First-principles data

With r²SCAN, we obtain for an In atom (bonded to 5 O; 3.94 Å from the defect) at an O vacancy holding one H (charge +1; as H on metal; the missing O was bonded to 3 Ga; nearest metals Ga at 1.8 Å, Ga at 2.2 Å, Ga at 2.3 Å, Ga at 2.8 Å and Ga at 3.4 Å) in amorphous InGaO_x (In/Ga = 1/5) (remark: not checked against measurements; a learned potential made the glass; without the cell's charged background, about 0.2 eV higher per unit of positive charge; with the core hole its sign may differ) an initial-state In 1s binding energy relative to the average for indium in the defect-free film of 0.35 eV and an In 1s BE shift (initial state only, same atom, defective minus pristine) of 0.03 eV.
With transition-state theory on r2SCAN+rVV10, we obtain for (cyclopentadienyl)trimethoxohafnium adsorbed on a-MoO3 surface (4.1 OH nm⁻²) representing the native oxide of molybdenum (1.46 nm² cell) (remark: not checked against measurements; includes a rearrangement of the surface; one patch of a glass that a learned potential made) an Arrhenius E_a for molecular desorption at 250 °C of 1.93 eV, a log₁₀ of the Arrhenius prefactor for desorption of the intact molecule, in s⁻¹, at 250 °C of 22.5, a log10 of the rate constant for non-dissociative desorption in s⁻¹ at 150 °C of -0.5, a log10 of the rate constant for non-dissociative desorption in s⁻¹ at 250 °C of 3.9, a log10 of the rate constant for non-dissociative desorption in s⁻¹ at 350 °C of 6.9 and a log10 of the rate constant for non-dissociative desorption in s⁻¹ at 450 °C of 9.0.
Calculations on the initial uptake of SiH3Cl with no inhibitor on Si(110), with one H on each top Si atom versus amorphous SiO2 with 4.1 OH per nm² (precursor at 10 Pa) with transition-state theory on optB88-vdW//r2SCAN+rVV10 (no better than guessing on published processes) (remark: r2SCAN+rVV10 missed its lab check on sticking probabilities; first steps on ideal surfaces, not a film's selectivity; one patch of a glass that a learned potential made; the limits are for a further step that takes 1 s or no time; the slab has a lower form; this approach missed its lab check on selectivity) yield a lower limit of log10 of the uptake rate on H-terminated Si(110) over that on SiO2 (400 °C) of -10.2, a lower limit of log10 of the uptake rate on H-terminated Si(110) over that on SiO2 (500 °C) of -8.8, a lower limit of log10 of the uptake rate on H-terminated Si(110) over that on SiO2 (600 °C) of -7.7, a upper limit of log10 of the uptake rate on H-terminated Si(110) over that on SiO2 (400 °C) of -7.3, a upper limit of log10 of the uptake rate on H-terminated Si(110) over that on SiO2 (500 °C) of -6.3 and a upper limit of log10 of the uptake rate on H-terminated Si(110) over that on SiO2 (600 °C) of -5.5.
With scalar-relativistic r2SCAN, we obtain for a free pair of neutral phosphorus and bromine atoms (lowest electronic state found, positive if the Br end is positive) an electric dipole moment at an internuclear distance of 1.1 Å of 2.40 D, an electric dipole moment at an internuclear distance of 1.2 Å of 2.31 D, an electric dipole moment at an internuclear distance of 1.3 Å of 2.26 D, an electric dipole moment at an internuclear distance of 1.4 Å of 2.18 D, an electric dipole moment at an internuclear distance of 1.5 Å of 2.06 D and an electric dipole moment at an internuclear distance of 1.6 Å of 1.88 D.